DFT results

Task: estimate the r²SCAN result for ordered Cu<sub>2</sub>Ga<sub>0.5</sub>Al<sub>0.5</sub> (C2/m).
Answer: absorption of a small sphere in water (400 to 700 nm) 19 μm²/μm³ and absorption of a small sphere in water (700 to 1350 nm) 3.0 μm²/μm³

Q: What does r²SCAN give for MoNb<sub>10</sub> (C2/m)?
A: The absorption of a small sphere in water (400 to 700 nm) is 12 μm²/μm³ and the absorption of a small sphere in water (700 to 1350 nm) is 4.4 μm²/μm³.

Q: What does r2SCAN+rVV10 give for La<sub>2</sub>BaTe<sub>3</sub> (Immm)?
A: The absorption of a small sphere in water (400 to 700 nm) is 9.7 μm²/μm³ and the absorption of a small sphere in water (700 to 1350 nm) is 25 μm²/μm³.

Q: What does r²SCAN give for AlCuPdTi (F-43m)?
A: The absorption of a small sphere in water (400 to 700 nm) is 15 μm²/μm³ and the absorption of a small sphere in water (700 to 1350 nm) is 5.6 μm²/μm³.

Task: estimate the r²SCAN result for Cu<sub>2</sub>RuZr<sub>3</sub> (P4/mmm).
Answer: absorption of a small sphere in water (400 to 700 nm) 17 μm²/μm³ and absorption of a small sphere in water (700 to 1350 nm) 5.3 μm²/μm³

Q: What does r²SCAN give for Nb<sub>6</sub>SbTe (Pm-3)?
A: The absorption of a small sphere in water (400 to 700 nm) is 9.2 μm²/μm³ and the absorption of a small sphere in water (700 to 1350 nm) is 3.2 μm²/μm³.

Task: estimate the r²SCAN result for GaPt<sub>6</sub>Ca<sub>2</sub>B (R-3m).
Answer: absorption of a small sphere in water (400 to 700 nm) 16 μm²/μm³ and absorption of a small sphere in water (700 to 1350 nm) 5.4 μm²/μm³

Q: What does r²SCAN give for NiSc<sub>6</sub>P<sub>2</sub> (P-62m)?
A: The absorption of a small sphere in water (400 to 700 nm) is 18 μm²/μm³ and the absorption of a small sphere in water (700 to 1350 nm) is 6.0 μm²/μm³.

Q: What does r2SCAN+rVV10 give for Cm<sub>2</sub>SiAt<sub>2</sub> (P-3m1)?
A: The absorption of a small sphere in water (400 to 700 nm) is 10 μm²/μm³ and the absorption of a small sphere in water (700 to 1350 nm) is 6.6 μm²/μm³.

Q: What does r²SCAN give for Ca2Pt4InGe3 (P-4m2)?
A: The absorption of a small sphere in water (400 to 700 nm) is 29 μm²/μm³ and the absorption of a small sphere in water (700 to 1350 nm) is 5.8 μm²/μm³.

Task: estimate the r²SCAN result for CoAl12 (Im-3).
Answer: absorption of a small sphere in water (400 to 700 nm) 5.8 μm²/μm³ and absorption of a small sphere in water (700 to 1350 nm) 1.9 μm²/μm³

Task: estimate the r²SCAN result for La2RhSi3 (Fmmm).
Answer: absorption of a small sphere in water (400 to 700 nm) 13 μm²/μm³ and absorption of a small sphere in water (700 to 1350 nm) 5.6 μm²/μm³

Q: What does r²SCAN give for AgTaS2 (P63/mmc)?
A: The absorption of a small sphere in water (400 to 700 nm) is 12 μm²/μm³ and the absorption of a small sphere in water (700 to 1350 nm) is 4.6 μm²/μm³.

Task: estimate the r²SCAN result for RhNi<sub>2</sub>Mo (I-4m2).
Answer: absorption of a small sphere in water (400 to 700 nm) 5.9 μm²/μm³ and absorption of a small sphere in water (700 to 1350 nm) 2.6 μm²/μm³

Q: What does r2SCAN+rVV10 give for Bi<sub>4</sub>Pd<sub>2</sub>Ba<sub>3</sub> (C2/m)?
A: The absorption of a small sphere in water (400 to 700 nm) is 18 μm²/μm³ and the absorption of a small sphere in water (700 to 1350 nm) is 5.9 μm²/μm³.

Task: estimate the r²SCAN result for Ru2NbIn (P4/mmm).
Answer: absorption of a small sphere in water (400 to 700 nm) 7.5 μm²/μm³ and absorption of a small sphere in water (700 to 1350 nm) 2.3 μm²/μm³

Q: What does r²SCAN give for Pd2Zn (P2/m)?
A: The absorption of a small sphere in water (400 to 700 nm) is 20 μm²/μm³ and the absorption of a small sphere in water (700 to 1350 nm) is 4.7 μm²/μm³.

Q: What does r2SCAN+rVV10 give for Y<sub>3</sub>Ba<sub>2</sub>Se<sub>6</sub> (C2/m)?
A: The absorption of a small sphere in water (400 to 700 nm) is 1.2 μm²/μm³ and the absorption of a small sphere in water (700 to 1350 nm) is 5.5 μm²/μm³.

Q: What does r²SCAN give for CuCaSi (I4<sub>1</sub>md)?
A: The absorption of a small sphere in water (400 to 700 nm) is 29 μm²/μm³ and the absorption of a small sphere in water (700 to 1350 nm) is 8.6 μm²/μm³.

Task: estimate the r²SCAN result for NiLaCa (Cmcm).
Answer: absorption of a small sphere in water (400 to 700 nm) 25 μm²/μm³ and absorption of a small sphere in water (700 to 1350 nm) 6.8 μm²/μm³

Task: estimate the r²SCAN result for InAu<sub>3</sub>Ca<sub>2</sub> (Imm2).
Answer: absorption of a small sphere in water (400 to 700 nm) 33 μm²/μm³ and absorption of a small sphere in water (700 to 1350 nm) 6.7 μm²/μm³

Task: estimate the r²SCAN result for Cu2Ni3Se8 (C2/m).
Answer: absorption of a small sphere in water (400 to 700 nm) 21 μm²/μm³ and absorption of a small sphere in water (700 to 1350 nm) 5.3 μm²/μm³

Q: What does r²SCAN give for Fe<sub>2</sub>PaB<sub>6</sub> (Immm)?
A: The absorption of a small sphere in water (400 to 700 nm) is 15 μm²/μm³ and the absorption of a small sphere in water (700 to 1350 nm) is 4.2 μm²/μm³.

Q: What does r2SCAN+rVV10 give for AgPtBaSb<sub>2</sub> (P4/nmm)?
A: The absorption of a small sphere in water (400 to 700 nm) is 18 μm²/μm³ and the absorption of a small sphere in water (700 to 1350 nm) is 9.5 μm²/μm³.